Calculated properties

NbSi₂ (niobium disilicide) [P6₂22], randomly distributed Nb_Si substitutional defects, Si-site fraction 9%, overall site fraction 5.8/100
functional: PBEsol
typical nearest-neighbor distance d(Nb–Nb): 2.78 Å
typical shortest Nb–Si distance for each Nb atom: 2.61 Å
typical nearest-neighbor distance d(Si–Si): 2.58 Å

Al₃Nb (niobium trialuminide) [I4/mmm], randomly located niobium vacancy defects (V_Nb), 3.1 point defects per 100 sites of the D0₂₂ lattice, corresponding to 12% of the niobium sites
functional: PBEsol
typical nearest-neighbor distance d(Nb–Nb): 3.80 Å
typical shortest Nb–Al distance for each Nb atom: 2.70 Å
typical nearest-neighbor distance d(Al–Al): 2.69 Å